With ωB97X-D3(BJ), we obtain for gas-phase ligand exchange between InCl<sub>3</sub> and In(CH<sub>3</sub>)<sub>3</sub> to form In(CH<sub>3</sub>)Cl<sub>2</sub> and In(CH<sub>3</sub>)<sub>2</sub>Cl an In-C distance (new bond, first product) of 2.11 Å, a first-product Mayer bond order for the newly created In–C bond of 1.08, a charge on In in the first product from Hirshfeld population analysis of 0.64 e, a d(In–Cl) of the new bond in the second product of 2.36 Å, a Mayer bond order of the new In-Cl bond in the second product of 0.92 and a Hirshfeld atomic charge of In in the second reaction product of 0.62 e. With ωB97M-V//ωB97X-D3(BJ), we obtain for the gas-phase protolysis BCl3 + PH3 → BCl2PH2 + HCl an Eckart transmission coefficient for the highest-energy transition state at 100 °C of 2.4, an Eckart transmission coefficient for the highest-energy transition state at 200 °C of 1.7, an Eckart transmission coefficient for the highest-energy transition state at 300 °C of 1.4 and an Eckart transmission coefficient for the highest-energy transition state at 400 °C of 1.3. Calculations on the band of the La-O stretch of O bonded to Hf and La (mixed with the skeletal bend at Hf bonded to three N and O; 2 modes per cell) at the reacting site after the step La-O-H* + Hf(NMe2)4 → La-O-Hf(NMe2)3* + HNMe2 (earlier: LaCp3 binds at O-H and loses Cp as CpH, then H2O replaces the grafted group's Cp with OH, releasing CpH (twice)) on SiO<sub>2</sub>(101) (α-cristobalite, 4.9 single silanols/nm²) (cell area 1.6 nm²) with rev-vdW-DF2 (remark: not checked against measurements; other bonds also changed, which the equation doesn't show; the product may have lower forms; less sure, as it couples to atoms that were held) yield an IR band intensity per simulation cell (electric field along the surface normal) of 8.2 km/mol. Calculations on BCl3 adsorbed on Rh(100) with optB88-vdW//rev-vdW-DF2 (remark: the same calculation in rev-vdW-DF2 missed its lab check) yield a binding energy to the surface (negative if bound) of -1.56 eV and an E<sub>form</sub> (ref. HCl(g), BH<sub>3</sub>(g), H<sub>2</sub>(g)) of -3.99 eV.